DFT results

According to DFT-PBEsol, the point defect Hg_Mg in Mg2WPd9 in P4/mmm, no. 123 (1/8 substitution) has a N(E) within ~0.4 eV of E_F of 0.677 states/eV per atom. According to DFT-HSE06, the neutral point defect V_Ba (4-fold site) in Ba4MgIn in P4/mmm, no. 123 (supercell of 24 atoms) has a N(E) within ~0.4 eV of E_F of 0.936 states/eV per atom. At the DFT-PBEsol level, Pd8AuIn2 in C2/m, no. 12 shows a N(E) within ~0.4 eV of E_F of 0.669 states/eV per atom, a G_H of 53.77 GPa, an isotropic Young's modulus in the Voigt–Reuss–Hill (VRH) scheme of 146.3 GPa, a ν (Hill average) of 0.360, a v_L (polycrystal) of 4.462 km s⁻¹ and a speed of sound (shear waves, polycrystal) of 2.085 km s⁻¹. At the MS-PBEl level, the point defect S_Se in YBiSe in P4/nmm, no. 129 (x_S = 25%) (remark: doubtful: the k-mesh, or the interpolation on it, may be too coarse) shows a N(E) within ~0.4 eV of E_F of 0.220 states/eV per atom. According to DFT-HSE06, Ta4V2C3 in P3m1, no. 156 has a N(E) within ~0.4 eV of E_F of 0.270 states/eV per atom. According to r2SCAN-L, a neutral Ru vacancy (4-fold site) in CaRu6P4 in P-6m2 (33-atom cell) (remark: doubtful: the average over energy may be far from the value at the Fermi level itself, and can even change the other way) has a N(E) within ~0.4 eV of E_F of 0.574 states/eV per atom. At the optPBE-vdW level, the point defect Bi_Se (site 4 of 4) in Pt4SSe4Te3 in P1, no. 1 (1/8 substitution) (remark: doubtful: the average over energy may be far from the value at the Fermi level itself, and can even change the other way) shows a N(E) within ~0.4 eV of E_F of 0.356 states/eV per atom. According to DFT-r2SCAN, the neutral point defect V_Ga in Ba2GaSi3 in Fmmm, no. 69 (supercell of 24 atoms) has a N(E) within ~0.4 eV of E_F of 0.413 states/eV per atom. At the MS-B86bl level, IrCo2Ag in R-3m, no. 166 shows a N(E) within ~0.4 eV of E_F of 0.906 states/eV per atom, a spin polarisation near the Fermi level of -42.49 % and a largest single-site spin moment (m_max) of 1.866 μB. According to DFT-r2SCAN, Hg substituting for Ga in LaCu2Ga3 in P6/mmm (1 in 18) has a N(E) within ~0.4 eV of E_F of 0.303 states/eV per atom. At the DFT-r2SCAN level, rhombohedral lanthanum iron oxide in R-3c, no. 167 shows a N(E) within ~0.4 eV of E_F of 0.206 states/eV per atom, a spin polarisation near the Fermi level of -29.87 % and a largest single-site spin moment (m_max) of 4.107 μB. Measurements on LaFeO3 (Pnma) find an ordered moment of 4.6 μB (for Fe). At the WC level, Pt7Zn2 in P-31m, no. 162 shows a N(E) within ~0.4 eV of E_F of 0.723 states/eV per atom. According to r2SCAN+rVV10, the point defect Nb_Mo in VMo2CrN4 in P-6m2, no. 187 (1/8 substitution) has a N(E) within ~0.4 eV of E_F of 0.450 states/eV per atom. According to DFT-r2SCAN, the neutral point defect V_Ce in CeNi2P2 in I4/mmm, no. 139 (supercell of 25 atoms) (remark: doubtful: the average over energy may be far from the value at the Fermi level itself, and can even change the other way) has a N(E) within ~0.4 eV of E_F of 1.103 states/eV per atom. At the optB86b-vdW level, Ca2AgSi3 in Fmmm shows a N(E) within ~0.4 eV of E_F of 0.235 states/eV per atom. At the DFT-PBEsol level, the neutral point defect V_Zr in ZrFeZn4 in F-43m, no. 216 (supercell of 24 atoms) shows a N(E) within ~0.4 eV of E_F of 0.464 states/eV per atom, a spin polarisation near the Fermi level of -72.21 %, a net spin magnetisation per cell of 3.999 μB and a largest single-site spin moment (m_max) of 1.698 μB. According to DFT-PBEsol, Hf substituting for Ti in TiMnGa4 in P4/mmm (1 in 4) has a N(E) within ~0.4 eV of E_F of 0.337 states/eV per atom. At the DFT (LDA) level, La2Pt2GaGe5 in Amm2, no. 38 shows a N(E) within ~0.4 eV of E_F of 0.331 states/eV per atom. At the DFT-r2SCAN level, the neutral point defect Ta_Nb in Ta3NbC2N2 in P-6m2, no. 187 (supercell of 32 atoms) shows a N(E) within ~0.4 eV of E_F of 0.491 states/eV per atom. According to DFT-HSE06, barium silicide in P6/mmm, no. 191 has a N(E) within ~0.4 eV of E_F of 0.437 states/eV per atom. At the r2SCAN+rVV10 level, the point defect Ni_Zn in CaZnIn in P31m, no. 157 (1/9 substitution) shows a N(E) within ~0.4 eV of E_F of 0.548 states/eV per atom. According to HISS, S substituting for N (site 1 of 2) in Ta3CN2 in P-6m2 (1 in 16) has a N(E) within ~0.4 eV of E_F of 0.243 states/eV per atom. At the r2SCAN+rVV10 level, a neutral Rh-on-Si antisite (5-fold site) in MgLa2Rh4Si3 in P-4m2 (30-atom cell) shows a N(E) within ~0.4 eV of E_F of 0.521 states/eV per atom. At the DFT-PBEsol level, the point defect Na_Si in A15 trichromium silicide (1/8 substitution) shows a N(E) within ~0.4 eV of E_F of 0.688 states/eV per atom. According to MS1, the point defect Ru_Fe (next to 4 Fe and 8 Ni) in Fe5Ni4 in I4/mmm, no. 139 (1/15 substitution) has a N(E) within ~0.4 eV of E_F of 0.743 states/eV per atom, a spin polarisation near the Fermi level of -47.15 %, a net spin magnetisation per cell of 49.82 μB and a largest single-site spin moment (m_max) of 2.955 μB. According to DFT-HSE06, SnSi3 in P3m1, no. 156 has a N(E) within ~0.4 eV of E_F of 0.056 states/eV per atom. At the DFT-PBEsol level, B2 MoW in Pm-3m shows a N(E) within ~0.4 eV of E_F of 0.546 states/eV per atom, a G_H of 141.8 GPa, an isotropic Young's modulus in the Voigt–Reuss–Hill (VRH) scheme of 367.8 GPa, a ΔE_mix vs. Im-3m Mo and Im-3m W of -9.562 meV per atom, a ν (Hill average) of 0.297 and a v_L (polycrystal) of 5.726 km s⁻¹. According to DFT-PBEsol, Co6BSiGe in P-6, no. 174 has a N(E) within ~0.4 eV of E_F of 1.114 states/eV per atom, a spin polarisation near the Fermi level of -44.15 %, a largest single-site spin moment (m_max) of 0.943 μB, an E_MCA (positive: easy axis, negative: easy plane) of 0.012 meV per atom, a MAE density (easy axis if positive) of 0.188 MJ/m³ and a μ_orb of the most magnetic element of 0.034 μB. According to DFT-HSE06, Ca2Pd3Sb2 in C2/m, no. 12 has a N(E) within ~0.4 eV of E_F of 0.315 states/eV per atom. At the DFT-HSE06 level, Sc5Fe2Cu in Fmmm, no. 69 shows a N(E) within ~0.4 eV of E_F of 0.771 states/eV per atom. According to DFT-r2SCAN, Cu3In7 in Im-3m has a N(E) within ~0.4 eV of E_F of 0.374 states/eV per atom. According to DFT-r2SCAN, Ba2DyNbO6 in Fm-3m has a N(E) within ~0.4 eV of E_F of 0.420 states/eV per atom, a spin polarisation near the Fermi level of -100 % and a largest single-site spin moment (m_max) of 4.896 μB.